Calculated properties

[r2SCAN meta-GGA] ZrSiO4 (I41/amd), vacancy of Si, net spin 1 μB at charge -3 and 0 μB at charge -4 (remark: one charge is never the lowest (negative U)): generalised configuration coordinate offset ΔQ between the -3 and -4 charge states = 3.00 amu^½ Å, largest shift in atomic position between the relaxed -3 and -4 charge states = 0.21 Å
[RPBE//rev-vdW-DF2] reaction MoCp2* + H* → Mo(Cp)* + CpH* on Mo/N-terminated β-Mo2N(001) (remark: this method puts whole depositions too far uphill; an adsorbate's ring lies on the surface, and has nearly left its metal): ΔE of reaction with adsorbates at infinite separation = -0.50 eV